Calculated properties

* wurtzite AlN (P63mc), Sn on Al's site, charge +1, no free-carrier scattering, 1e20 defects/cm³, averaged over directions: r2SCAN + T-matrix and Boltzmann transport (remark: this method missed its lab check on dopants that give free carriers; the defect's scattering is probably a little low) lattice thermal conductivity at 300 K (with only the defect's force-constant change) 275 W/(m K)
* gallium monoarsenide, substitutional molybdenum impurity at the gallium site, defect conc. 1E20/cm3, q = +1, 2 unpaired e⁻, excl. free-carrier scattering: r2SCAN + T-matrix and Boltzmann transport (remark: this method missed its lab check on dopants that give free carriers; the defect's scattering is probably a little low; leaves out scattering by the defect's spin or reorientation) lattice thermal conductivity at 300 K (with only the defect's force-constant change) 33.3 W/(m K)
* tetragonal rutile tin(IV) oxide, substitutional hafnium impurity at the tin site, neutral defects, 1 × 10²⁰ cm⁻³, directionally averaged: r2SCAN + T-matrix and Boltzmann transport (remark: this method missed its lab check) lattice thermal conductivity at 300 K (with only the defect's mass change) 42.6 W/(m K), lattice thermal conductivity at 300 K (with only the defect's force-constant change) 44.2 W/(m K)
* monoclinic gallia, substitutional chromium impurity at the gallium site, oct. Ga site, uncharged, 3 unpaired e⁻, defect conc. 1E20/cm³, direction-averaged: PBEsol (partly with r2SCAN force constants) + T-matrix and Boltzmann transport (remark: the same calculation in r2SCAN missed its lab check; leaves out scattering by the defect's spin or reorientation) lattice thermal conductivity at 300 K (free paths limited by boundaries to 20 nm) 5.63 W/(m K), lattice thermal conductivity at 300 K (free paths limited by boundaries to 100 nm) 9.18 W/(m K), lattice thermal conductivity at 300 K (free paths limited by boundaries to 1000 nm) 13.8 W/(m K)
* aluminium antimonide, substitutional indium impurity at the aluminum site, electrically neutral: r2SCAN + T-matrix and Boltzmann transport (remark: this method missed its lab check) lattice thermal conductivity at 300 K (1e17 defects/cm³) 62.7 W/(m K), lattice thermal conductivity at 300 K (1e18 defects/cm³) 61.5 W/(m K), lattice thermal conductivity at 300 K (1e19 defects/cm³) 53.6 W/(m K), lattice thermal conductivity at 300 K (1e20 defects/cm³) 31.6 W/(m K), lattice thermal conductivity at 300 K (1e21 defects/cm³) 12.7 W/(m K)
* aluminium arsenide, substitutional zinc impurity at the aluminum site, q = -1, n_def = 1 × 10²⁰ cm⁻³, no scattering by free carriers: PBEsol (partly with r2SCAN force constants) + T-matrix and Boltzmann transport (remark: the same calculation in r2SCAN missed its lab check on dopants that give free carriers; the defect's scattering is probably a little low) lattice thermal conductivity at 300 K (free paths limited by boundaries to 20 nm) 6.72 W/(m K), lattice thermal conductivity at 300 K (free paths limited by boundaries to 100 nm) 14.6 W/(m K), lattice thermal conductivity at 300 K (free paths limited by boundaries to 1000 nm) 28.2 W/(m K)
* 4H-SiC (P63mc), Ga on Si's site, 4H polytype, hexagonal (h) Si site, charge -1, no free-carrier scattering, 1e20 defects/cm³, averaged over directions: HSE06 (partly with r2SCAN force constants) + T-matrix and Boltzmann transport (remark: the same calculation in r2SCAN missed its lab check on dopants that give free carriers; the defect's scattering is probably a little low; from a small supercell, whose images affect the defect strongly) lattice thermal conductivity at 300 K (with only the defect's force-constant change) 403 W/(m K)
* beta-trisilicon tetranitride (#176), magnesium interstitial defect, q = +2, n_def = 1 × 10²⁰ cm⁻³, no scattering by free carriers: r2SCAN + T-matrix and Boltzmann transport (remark: this method missed its lab check on dopants that give free carriers; the defect's scattering is probably a little low; this method makes the pure crystal's conductivity far too high; rough, as an atom is too loosely held to be harmonic) lattice thermal conductivity at 300 K (perpendicular to c) 104 W/(m K), lattice thermal conductivity at 300 K (along c) 229 W/(m K)